{"compound": "Ba3GeO (001) surface", "space_group": "Pnma", "system": "3.7 Å film", "method": "HSE06 hybrid DFT", "surface energy [J/m2]": 0.50}
{"compound": "Sr6Au9Ag3Al10Cd2", "space_group": "P2", "system": "close pair", "method": "HISS", "remark": "doubtful: it includes the strain energy of another functional's geometry", "pair interaction energy (negative = attractive) [eV]": 0.077}
{"compound": "YNbSi (100) surface", "space_group": "P4/nmm", "system": "7.9 Å film", "method": "r2SCAN meta-GGA", "vacuum work function [eV]": 3.66}
{"compound": "Ti3TaIn2", "space_group": "P4/mmm", "method": "HSE06 hybrid DFT", "remark": "doubtful: it includes the strain energy of another functional's geometry", "ΔE_f [eV per atom]": -0.17}
{"compound": "K2MgH4 (100) surface", "space_group": "I4/mmm", "system": "10.0 Å film", "method": "r2SCAN meta-GGA", "electron affinity χ [eV]": 0.54}
{"compound": "Ti2Ru3Ni2Al3", "space_group": "P4mm", "system": "neutral Ti vacancy (next to 1 Al, 8 Ru and 5 Ti), 40-atom cell", "method": "r2SCAN meta-GGA", "mean outward NN displacement Δr around the defect [Å]": -0.023, "largest atomic shift in the host crystal [Å]": 0.113}
{"compound": "HoRh2B2C", "space_group": "I4/mmm", "method": "r2SCAN meta-GGA", "remark": "not the ground state", "N(E) within ~0.2 eV of E_F [states/eV per atom]": 0.900, "electron spin polarization in an energy window around E_F [%]": -65.84, "maximum site-projected spin moment [μB]": 3.859}
{"compound": "Sc4In2AlN7", "space_group": "Imm2", "system": "neutral v_N center (site 2 of 7), 28-atom cell", "method": "r2SCAN meta-GGA", "remark": "doubtful: the moment doesn't fit the electron count, so bands are partly filled on this k-mesh", "net spin magnetic moment per cell [μB]": 0.651, "maximum site-projected spin moment [μB]": 0.081}